Simulation summary

formula  symmetry  system  method  remark  elastic Debye temperature [K]  lab value
Heusler VMn₂Al  No. 225  -  DFT (r2SCAN)  doubtful  522.2  -
Ag₂Se  No. 63  started as Pnma  SevenNet-0 (machine-learned potential)  -  117.6  Ag2Se (P212121): Debye temperature 141 K (298 K)
rock-salt CrN  Fm-3m  -  DFT-PBE  not the ground state  655.9  -
ZrAlC₂  No. 123  -  DFT-PBE  -  651.8  -
SnGe2O6  C2  -  TPSS  -  247.5  -
Sn2Si4C3Ge3  Cm  -  PET-OMat-S (machine-learned potential)  -  419.1  -
ScInN2  I41/amd  -  PET-MAD-S 1.6+D3(BJ) (machine-learned potential)  -  627.9  -
Zn₂Cd₃S₄Te  No. 119  -  DFT-PBEsol  -  225.2  -
InGa₃AlN₅  No. 44  -  SevenNet-0 (machine-learned potential)  -  542.4  -
Fe  No. 225  -  DFT-PBEsol  doubtful  703.9  Fe (α, bcc, Im-3m): Debye temperature 467 K
CdZnTe₂  No. 26  -  DFT-PBE  -  181.8  -
TiZrGe  Cmcm  -  MACE-MPA-0 (machine-learned potential)  -  398.9  -
In₂GaP₃  No. 156  -  DFT-PBEsol  -  325.8  -
Ga₄AsSb₂P  No. 6  -  DFT-PBE  -  287.1  -
In₄PAs₂Sb  No. 25  -  PET-OMat-S (machine-learned potential)  -  231.5  -
Y3Al2InN6  P31m  -  DFT-PBEsol  -  409.7  -
CoSn  No. 221  -  DFT-PBEsol  -  183.7  -
Pd₃Fe  No. 139  -  MEAM (force field)  -  282.1  -
CsMgBi  No. 129  -  DFT (LDA)  -  145.2  -
tetragonal WO₃  No. 129  -  PET-OMAD-S (machine-learned potential)  -  509.8  WO3 (phase not stated): Debye temperature 380 K (1 to 55 K, calorimetric, heat capacity)
Al₂InN₃  No. 71  -  DFT-PBEsol  -  761.2  -
ZrTaSi₂  No. 166  -  DFT-PBE  -  349.2  -
CoCuAl2  P4/mmm  -  DFT-PBEsol  -  519.4  -
HfSe₂  No. 205  -  PBE+D3(BJ)  -  238.7  -